r2SCAN predicts that Co1 Cu2 La8 (C2/m, No. 12) has a mean Bader charge on lanthanum atoms of 0.57 e, a mean Bader charge on cobalt atoms of -1.53 e and a mean Bader charge on copper atoms of -1.50 e. r²SCAN+U predicts that Ba1 Mn1 O2 (Pnma, No. 62) has a mean Bader charge on barium atoms of 1.53 e, a mean Bader charge on manganese atoms of 1.31 e and a mean Bader charge on oxygen atoms of -1.42 e. r2SCAN predicts that Hf1 Nb2 Ta1 (Fm-3m, No. 225) has a mean Bader charge on hafnium atoms of 0.76 e, a mean Bader charge on tantalum atoms of -0.39 e and a mean Bader charge on niobium atoms of -0.18 e. r²SCAN+rVV10 predicts that BaCa2PbCl8 (P2/m) has a mean Bader charge on barium atoms of 1.62 e, a mean Bader charge on calcium atoms of 1.62 e, a mean Bader charge on lead atoms of 1.36 e and a mean Bader charge on chlorine atoms of -0.78 e. r²SCAN+rVV10 predicts that ordered KBa<sub>0.5</sub>Ca<sub>0.5</sub>Cl<sub>3</sub> (P2<sub>1</sub>/c, No. 14) has a mean Bader charge on potassium atoms of 0.87 e, a mean Bader charge on barium atoms of 1.60 e, a mean Bader charge on calcium atoms of 1.60 e and a mean Bader charge on chlorine atoms of -0.82 e. r2SCAN gives Ag1 Pd2 (C2/m, No. 12) a mean Bader charge on palladium atoms of -0.07 e and a mean Bader charge on silver atoms of 0.14 e. r²SCAN+U gives Cd1 O6 Pa1 Pu1 (P4<sub>2</sub>nm, No. 102) a mean Bader charge on cadmium atoms of 1.39 e, a mean Bader charge on protactinium atoms of 2.99 e, a mean Bader charge on plutonium atoms of 2.66 e and a mean Bader charge on oxygen atoms of -1.17 e. r2SCAN gives La2 Na1 O6 Sb1 (R-3, No. 148) a mean Bader charge on sodium atoms of 0.87 e, a mean Bader charge on lanthanum atoms of 2.16 e, a mean Bader charge on antimony atoms of 3.03 e and a mean Bader charge on oxygen atoms of -1.37 e. r²SCAN+rVV10 predicts that La8 Sb5 Te1 (I-4, No. 82) has a mean Bader charge on lanthanum atoms of 1.29 e, a mean Bader charge on antimony atoms of -1.77 e and a mean Bader charge on tellurium atoms of -1.50 e. r²SCAN+rVV10 predicts that Cs3Ta2AsS11 (P21/c) has a mean Bader charge on cesium atoms of 0.84 e, a mean Bader charge on tantalum atoms of 2.10 e, a mean Bader charge on arsenic atoms of 0.79 e and a mean Bader charge on sulfur atoms of -0.68 e. r2SCAN predicts that La2Ni4CuSb3 (P-4m2) has a mean Bader charge on lanthanum atoms of 1.54 e, a mean Bader charge on nickel atoms of -0.40 e, a mean Bader charge on copper atoms of -0.17 e and a mean Bader charge on antimony atoms of -0.44 e. r2SCAN gives Au1 In4 Pd15 (P4/mmm, No. 123) a mean Bader charge on palladium atoms of -0.22 e, a mean Bader charge on gold atoms of -0.16 e and a mean Bader charge on indium atoms of 0.85 e. r2SCAN predicts that Ce1 Sr1 Zn4 (Imm2, No. 44) has a mean Bader charge on strontium atoms of 1.30 e, a mean Bader charge on cerium atoms of 1.31 e and a mean Bader charge on zinc atoms of -0.65 e. r2SCAN predicts that Ce1 Pt2 Sn1 (P6<sub>3</sub>/mmc, No. 194) has a mean Bader charge on cerium atoms of 1.66 e, a mean Bader charge on platinum atoms of -1.11 e and a mean Bader charge on tin atoms of 0.56 e. r2SCAN gives Ba1 In7 Sn5 (Imm2, No. 44) a mean Bader charge on barium atoms of 1.30 e, a mean Bader charge on indium atoms of 0.00 e and a mean Bader charge on tin atoms of -0.26 e. r²SCAN+rVV10 gives Cr1 S6 V2 (P2/c, No. 13) a mean Bader charge on chromium atoms of 1.36 e, a mean Bader charge on vanadium atoms of 1.60 e and a mean Bader charge on sulfur atoms of -0.76 e.